formula & case & method & remark & change in ionisation energy from the bare film (from the bulk band edge, mean of both faces) [eV] \\
\hline
unsupported 8-cation-layer ZrO$_2$ (110) slab cleaved from the monoclinic P21/c phase & each surface carrying 1 added HCl per 39 Å² & one-shot HSE06 on r2SCAN+rVV10 orbitals and geometries & not checked against measurements; sensitive to the arrangement of H & 2.06 \\
unsupported 5-cation-layer Hf$_{0.5}$Zr$_{0.5}$O$_2$ ($\bar{1}$11) slab cleaved from the monoclinic P21/c phase & interleaved Hf and Zr planes, top and bottom surfaces each with 3 NH$_3$ adsorbed per 44 Å² cell & one-shot HSE06 on r2SCAN+rVV10 orbitals and geometries & not checked against measurements; sensitive to the arrangement of H & -2.66 \\
a free-standing (001) film of 6 cation layers cut from monoclinic (P21/c) HfO2 & with 2 HF taken up on each face per 26 Å² cell & one-shot HSE06 on r2SCAN+rVV10 orbitals and geometries & not checked against measurements; sensitive to the arrangement of H & -0.15 \\
unsupported (110) slab of rutile TiO$_2$ (space group P42/mnm) containing 4 cation layers & (2×1) surface cell of 38 Å², 1 H$_2$O adsorbed per side & one-shot HSE06 on r2SCAN+rVV10 orbitals and geometries & not checked against measurements; sensitive to the arrangement of H & -1.12 \\